Simulation summary

* underdense amorphous InGaZnO₄ of density 5.24 g/cm³, O atom (bonded to 1 In, 1 Ga and 1 Zn at 1.91 to 2.17 Å), defect-free, quenched sample 1: HSE06 on r²SCAN geometries (remark: such values missed their lab check; a learned potential made the glass) ¹⁷O NMR quadrupolar coupling parameter C_Q 4.84 MHz